First-principles data

gas-phase dissociative electron attachment e⁻ + nOctSH → CH3CH2CH2CH2CH2CH2CH2CH2⁻ + SH, parent molecule: 1-octanethiol / CCSD(T)//ωB97X-D3(BJ) (remark: not checked against measurements) / minimum energy thermochemically required for the reaction at 0 K: 3.08 eV
dissociative electron ionisation of an isolated C2H2 molecule into C2H⁺, atomic hydrogen and 2 outgoing electrons, parent molecule: acetylene / PBE0-D3(BJ)//ωB97X-D3(BJ) / minimum energy thermochemically required for the reaction at 0 K: 17.05 eV
gas-phase dissociative ionization e⁻ + SbMe2(NCO) → SbMe2⁺ + NCO + 2 e⁻ / B2GP-PLYP-D3(BJ)//ωB97X-D3(BJ) (remark: not checked against measurements) / minimum energy thermochemically required for the reaction at 0 K: 11.11 eV
the gas-phase dissociative ionization e⁻ + HfCl4(NMe3) → HfCl3(NMe3) + Cl⁺ + 2 e⁻ / PBE0-D3(BJ)//ωB97X-D3(BJ) (remark: not checked against measurements) / minimum energy thermochemically required for the reaction at 0 K: 18.03 eV
gas-phase dissociative electron attachment e⁻ + 1,4-C6H4(NH2)2 → C6H7N2 (SMILES [NH]c1ccc(N)cc1) + H⁻, parent molecule: 1,4-diaminobenzene / CCSD(T)//ωB97X-D3(BJ) (remark: not checked against measurements) / minimum energy thermochemically required for the reaction at 0 K: 2.96 eV
dissociative electron attachment to gas-phase Ru(OAc)3 producing Ru(OAc)2⁻ and OAc / PBE0-D3(BJ)//ωB97X-D3(BJ) (remark: not checked against measurements) / minimum energy thermochemically required for the reaction at 0 K: 2.19 eV
gas-phase dissociative electron attachment e⁻ + SiMe3(NC4H8) → SiMe2(NC4H8) + CH3⁻, ligand: pyrrolidino / CCSD(T)//ωB97X-D3(BJ) (remark: not checked against measurements) / minimum energy thermochemically required for the reaction at 0 K: 3.81 eV
the gas-phase dissociative electron attachment e⁻ + CF3CF=CHF → CF3CFCF⁻ + H, parent molecule: (Z)-1,2,3,3,3-pentafluoropropene / B2GP-PLYP-D3(BJ)//ωB97X-D3(BJ) (remark: not checked against measurements) / minimum energy thermochemically required for the reaction at 0 K: 2.17 eV